Computed values

Gd10Si8O3 (No. 191) by r²SCAN → stiffness coefficient c11 166 GPa, stiffness coefficient c12 55.8 GPa, stiffness coefficient c13 51.1 GPa, stiffness coefficient c33 245 GPa, stiffness coefficient c44 65.5 GPa
vanadium iridium gallium carbide V4IrGaC2 (No. 187) by r²SCAN → rigidity modulus 155 GPa, E 382 GPa, negative ratio of transverse to axial strain 0.23, ρ 8.81 g cm⁻³, inverse volume compressibility 237 GPa, Ranganathan–Ostoja-Starzewski anisotropy index 0.00
Ca2MnVO6 (P21/m) by r2SCAN+U shifted to the HSE06 gap → calculated energy difference ΔE (absorption onset minus band gap) 0.19 eV, direct absorption onset at α = 10 μm⁻¹ 2.57 eV, absorption coefficient at 589 nm from direct transitions 0.75 per μm, ideal solar cell efficiency for a 0.5 μm thick absorber with direct absorption only 17.8 %
La-Cu-Ga compound LaCu2Ga (No. 166) by r²SCAN → absolute value of the nuclear quadrupole coupling constant of copper 35.0 MHz, highest NQR transition frequency for Cu 17.5 MHz, EFG Vzz (Ga) 4.25 ×10²¹ V/m², (Vxx − Vyy)/Vzz at the Ga site 0.00, absolute value of the nuclear quadrupole coupling constant of gallium 17.6 MHz, highest NQR transition frequency for Ga 8.79 MHz